Computed values

Hf2P (P-62m), +3% biaxial strain in the (0001) plane | PBE | density of states within about 0.2 eV of the Fermi energy 0.867 states/eV per atom
gamma-AlTi, +2% uniaxial strain along [100] | PBE | density of states within about 0.2 eV of the Fermi energy 0.911 states/eV per atom | average Fermi velocity 3.677 10⁵ m/s | E(ε) − E(0) 3.297 meV/atom | σ (uniaxial, tension positive) 2.831 GPa
rhombohedral SnSrCSe (R3m), at 2 GPa | SCAN (remark: doubtful) | density of states within about 0.2 eV of the Fermi energy 0.207 states/eV per atom
orthorhombic Pt₃FeB₂ (Fmm2) | LDA | density of states within about 0.2 eV of the Fermi energy 0.756 states/eV per atom | spin polarization ratio near the Fermi energy -47.16 % | maximum site-projected spin moment 2.419 Bohr magnetons
cubic Ru₅Ti₃ (Im3̄m), on the lattice of Ti3Fe5 | PBEsol | density of states within about 0.2 eV of the Fermi energy 0.949 states/eV per atom | spin polarization ratio near the Fermi energy -4.83 % | maximum site-projected spin moment 0.436 Bohr magnetons
tetragonal CuZrSi₂ (P4/nmm) | r2SCAN | density of states within about 0.2 eV of the Fermi energy 0.370 states/eV per atom
orthorhombic Ru₂LaNaO₆ (Amm2) | PBE | density of states within about 0.2 eV of the Fermi energy 0.541 states/eV per atom | spin polarization ratio near the Fermi energy -3.21 % | maximum site-projected spin moment 0.455 Bohr magnetons
orthorhombic NiPtCoFe (Pmmm), +2% uniaxial strain along [010] | r2SCAN | density of states within about 0.2 eV of the Fermi energy 0.483 states/eV per atom | average Fermi velocity 4.558 10⁵ m/s | spin polarization ratio near the Fermi energy -38.98 % | maximum site-projected spin moment 3.146 Bohr magnetons
hexagonal ZnSiN₂ (P6̄m2), at 3 GPa | LDA | density of states within about 0.2 eV of the Fermi energy 0.261 states/eV per atom | average Fermi velocity 5.536 10⁵ m/s
tetragonal CoFe₂V (P4/mmm), -0.75% uniaxial strain along [100] | rev-vdW-DF2 (remark: doubtful) | density of states within about 0.2 eV of the Fermi energy 1.034 states/eV per atom | average Fermi velocity 2.167 10⁵ m/s | spin polarization ratio near the Fermi energy -67.42 % | maximum site-projected spin moment 1.698 Bohr magnetons
monoclinic GeSiCSn (Cm), -1.5% biaxial strain in the (001) plane | PBE | density of states within about 0.2 eV of the Fermi energy 0.088 states/eV per atom | E(ε) − E(0) 4.391 meV/atom | average in-plane stress (σxx + σyy)/2 (tensile > 0) -2.487 GPa
cubic HfCoLa₂O₆ (Fm3̄m), on the lattice of La2CoTiO6 | r2SCAN | density of states within about 0.2 eV of the Fermi energy 0.271 states/eV per atom | spin polarization ratio near the Fermi energy 90.36 % | maximum site-projected spin moment 0.966 Bohr magnetons
ReSSe (P-6m2) | optB88-vdW | density of states within about 0.2 eV of the Fermi energy 1.013 states/eV per atom
Sr2TiNbO6 (P4/mmm), -1% biaxial strain in the (001) plane | RPBE (remark: doubtful: the k-mesh, or the interpolation on it, may be too coarse) | density of states within about 0.2 eV of the Fermi energy 0.204 states/eV per atom
orthorhombic PdPtGe₂ (Pmc2₁), +2% uniaxial strain along [001] | PBEsol | density of states within about 0.2 eV of the Fermi energy 0.271 states/eV per atom | E(ε) − E(0) 2.177 meV/atom | σ (uniaxial, tension positive) 2.243 GPa
orthorhombic NbTaAsP (Imm2) | PBE | density of states within about 0.2 eV of the Fermi energy 0.160 states/eV per atom | average Fermi velocity 3.521 10⁵ m/s
AgGaSSe, sheet, on the lattice of InGaSSe | WC | density of states within about 0.2 eV of the Fermi energy 0.730 states/eV per atom
orthorhombic Si₃GeSn₂ (Imm2), -1.5% uniaxial strain along [010] | PBE | density of states within about 0.2 eV of the Fermi energy 0.073 states/eV per atom | E(ε) − E(0) 1.611 meV/atom | σ (uniaxial, tension positive) -1.435 GPa
ReSTe (R3m) | r2SCAN+rVV10 | density of states within about 0.2 eV of the Fermi energy 0.788 states/eV per atom | average Fermi velocity 2.901 10⁵ m/s
tetragonal RhLaGe₃ (I4mm) | BLYP | density of states within about 0.2 eV of the Fermi energy 0.344 states/eV per atom
hexagonal Mo₂NbCN₂ (P6̄m2), +1% biaxial strain in the (11-20) plane | PBEsol | density of states within about 0.2 eV of the Fermi energy 0.301 states/eV per atom | E(ε) − E(0) 5.072 meV/atom | average in-plane stress (σxx + σyy)/2 (tensile > 0) 8.014 GPa
Ti2SiGe (Pmmm), +1.6% uniaxial strain along [100], other dimensions held | LDA | density of states within about 0.2 eV of the Fermi energy 0.591 states/eV per atom
monoclinic V₂Nb₂CN₃ (Cm) | PBE | density of states within about 0.2 eV of the Fermi energy 0.466 states/eV per atom
hexagonal AgBSi (P6₃/mmc), at 10 GPa | LDA | density of states within about 0.2 eV of the Fermi energy 0.145 states/eV per atom